gas-phase dissociation SiH3(dmp)⁺ (rearranged) → SiH2(dmp) + H⁺, dmp: 3-dimethylaminopropyl by ωB97M-V//ωB97X-D3(BJ) (remark: not checked against measurements) => dissociation energy at 0 K 9.62 eV
cerium-doped ZrO2 in the polar Pca2_1 phase, Ce on 6.25% of cation sites, (001)-oriented film at -1% epitaxial strain, biaxial, one Zr30Ce2O64 special quasirandom structure, uniform switching through the Pbcm phase, oxygen ions passing through the cation planes by DFT (PBEsol) (remark: the same calculation in r2SCAN+rVV10 missed its lab check; real films switch at far lower fields) => intrinsic coercive field from the path's steepest slope (forward) 15.4 MV/cm, intrinsic coercive field from the path's steepest slope (backward) 15.3 MV/cm
N2 adsorbed on Ru(0001), with a quarter layer of O in hcp hollows (2×2), coverage 0.99 per nm², intact by r2SCAN+rVV10 (remark: not checked against measurements) => adsorption energy (negative if bound) -0.95 eV
aqueous equilibrium [Bi(NH3)3(H2O)3]³⁺ + NH3 + H2O ⇌ [Bi(NH3)4(H2O)4]³⁺ by r2SCAN-D4/SMD//B3LYP-D4 with 12 explicit outer waters (remark: the same calculation in ωB97M-V/SMD missed its lab check; the method's mean absolute error on like measurements is 1.9 log units) => log10 of the binding constant at 25 °C 5.8
amorphous 4:2:3 indium-gallium-zinc oxide, In atom (bonded to 5 O; 3.08 Å from the defect) at interstitial H (charge +1; as a hydroxyl; nearest metals In at 2.6 Å, In at 2.6 Å, In at 2.7 Å, Ga at 2.8 Å and In at 3.0 Å) by DFT (r2SCAN) (remark: not checked against measurements; a learned potential made the glass; without the cell's charged background, about 0.2 eV higher per unit of positive charge; with the core hole its sign may differ) => initial-state In 1s binding-energy shift (relative to its element's mean in the defect-free film) 0.13 eV, initial-state In 1s binding-energy shift (relative to the same atom without the defect) 0.13 eV
gaseous FeO2, name: iron dioxide by ωB97M-V//ωB97X-D3(BJ) (remark: a ground state's spin is unsure) => O 2p share of the extra electron's orbital in the relaxed anion 89 %, Fe 3d share of the extra electron's orbital in the relaxed anion 8 %, root-mean-square radius of the extra electron's orbital in the relaxed anion 1.2 Å
surface reaction Ta(NH)F3(ads) + H(ads) → Ta(NH)F2(ads) + HF(ads) on N-terminated ε-TaN(10-11) by harmonic transition-state theory on r2SCAN+rVV10//rev-vdW-DF2 (remark: the same calculation in rev-vdW-DF2 missed its lab check on barriers; only an estimate, as no saddle converged; a reactant or product has no intact minimum) => log10 of the forward rate constant in s⁻¹ (200 °C, per site at unit coverages) -17.4, log10 of the forward rate constant in s⁻¹ (300 °C, per site at unit coverages) -11.9, log10 of the forward rate constant in s⁻¹ (400 °C, per site at unit coverages) -8.1
a-InGaZnO4 (low density, 5.53 g/cc), Ga atom (bonded to 4 O; to 5 O without the defect; 2.44 Å from the defect) at interstitial H (charge -1; as a hydroxyl; nearest metals Ga at 2.3 Å, Ga at 2.4 Å, Ga at 3.0 Å, Ga at 3.0 Å and Ga at 3.1 Å) by LAK on r2SCAN geometries (remark: such values missed their lab check; a learned potential made the glass; metals trap two of the electrons, and in HSE06 such forms are almost never as stable as charge +1; includes a lasting rearrangement of the glass; the sign means little, as η is near 1) => quadrupole coupling C_Q of ⁷¹Ga 24.8 MHz
low-k organosilicate glass (SiCOH) with a 1:3 CH3:Si ratio (Si30C10O55H30 supercell), one CH4 molecule by r2SCAN on r2SCAN+rVV10 geometries (remark: not checked against measurements; the glass is a bond-switching model; in some cells a lower path may be missing) => barrier to permeation (highest point of the easiest path through the glass, relative to the free gas, median over 5 cells) 0.78 eV, barrier to diffusion (highest point of the easiest path through the glass, relative to the lowest site, median over 5 cells) 0.90 eV
near-interface oxygen vacancy in a-Al2O3/a-InGa3Zn2O8, interface 1, depth 0.7 Å into a-Al2O3, 3 aluminum neighbors by hybrid DFT (HSE06) (remark: one site in one model; one charge is only metastable; this method missed its lab check) => transition level above valence band of amorphous InGa3Zn2O8 (+1/0) 3.34 eV, transition level below conduction band of amorphous InGa3Zn2O8 (+1/0) -0.48 eV, transition level above valence band of amorphous Al2O3 (+1/0) 3.07 eV, transition level below conduction band of amorphous Al2O3 (+1/0) 2.37 eV
ZnO (hexagonal, P63mc) with 2.78% Sb occupancy on the Zn site (1.2×10²¹ cm⁻³), ordered neutral dopants, r2SCAN lattice parameters of the pristine host, site symmetry 3m, spin-orbit coupling neglected by TASK on r2SCAN geometries (remark: the same calculation in HSE06 missed its lab check; another form is close in energy, and other methods may prefer it) => Fermi level above the valence band edge 3.130 eV, rise of the absorption edge 1.204 eV, optical effective mass of the electrons 0.551 m_e, unscreened plasma energy 1.72 eV
diamond cubic Si [Fd-3m], interstitial H, net spin 1 μB at charge 0 and 0 μB at charge -1, in a metastable form at charge 0 by hybrid DFT (HSE06) (remark: one charge is never the lowest (negative U); such values missed their lab check) => relaxation energy (charge 0, from the geometry of charge -1) 0.14 eV, Huang Rhys factor (charge 0, from the geometry of charge -1) 5.5, effective phonon energy (charge 0, along the 0/-1 configuration coordinate) 26 meV, relaxation energy (charge -1, from the geometry of charge 0) 0.16 eV, Huang Rhys factor (charge -1, from the geometry of charge 0) 6.1, effective phonon energy (charge -1, along the 0/-1 configuration coordinate) 26 meV
In2O3 (amorphous), O atom (bonded to 4 In at 2.07 to 2.21 Å), pristine, quenched model 1 by HSE06 on r2SCAN geometries (remark: such values missed their lab check; a learned potential made the glass) => quadrupole coupling C_Q of ¹⁷O -1.66 MHz
SiH2(NHtBu)2 adsorbed on bare TiN(100), adsorbed as the whole molecule, 0.56 per square nanometre by r2SCAN+rVV10 (remark: this method missed its lab check) => adsorption energy (negative if bound) -2.48 eV
aqueous species Cu(C2H8N2)(H2O)⁺, trigonal planar, singlet, ligand bound by 2 amine N; ligand, in any protonation state: ethylenediamine by B3LYP-D4/C-PCM with 12 explicit outer waters => mean bond length from Cu to the ligand's amine N 2.103 Å, mean bond length from Cu to water 1.985 Å, number of hydrogen bonds donated to the outer waters 5, number of hydrogen bonds accepted from the outer waters 1
an isolated pair of neutral Rb and Bi atoms, lowest electronic state found, spin-unrestricted by scalar-relativistic r2SCAN => expectation value of S² (0.8 Å apart) 0.00, expectation value of S² (0.9 Å apart) 0.00, expectation value of S² (1 Å apart) 0.00, expectation value of S² (1.1 Å apart) 0.00, expectation value of S² (1.2 Å apart) 0.00, expectation value of S² (1.3 Å apart) 0.00